Compound  Space group  Case  Theory  Result
CsLaPbF6  P3  neutral Li interstitial, 27-atom cell, from the pure elements  DFT (r2SCAN)  formation energy 0.0 eV
TaW5Mo2  Pbam  -  hybrid DFT (HSE06)  density of states within about 0.4 eV of the Fermi level 0.335 states/eV per atom
SnCd<sub>3</sub>Se<sub>4</sub>  I-42m  Li<sub>Sn</sub>, 1 in 4  RS-DDH  calculated gap between filled and empty levels 0.000 eV
L12 Pt<sub>3</sub>V  -  Sn<sub>Pt</sub>, 1 in 24  PET-OMat-S (machine-learned potential)  substitution energy 0.6 eV
In<sub>5</sub>GeSe<sub>2</sub>S<sub>2</sub>  C2/m  -  AM05  density of states within about 0.4 eV of the Fermi level 0.263 states/eV per atom
Ge<sub>5</sub>Si  P2<sub>1</sub>/m  -  WC  calculated band gap 0.2 eV
BaAu2BiSb  P4/nmm  (100) surface, 4.9 Å film  SOGGA  density of states within about 0.2 eV of the Fermi level 0.293 states/eV per atom
Sn<sub>3</sub>Ir<sub>2</sub>  C2/c  (010) surface plane, 6.0 Å film  hybrid DFT (HSE06)  calculated band gap 0.0 eV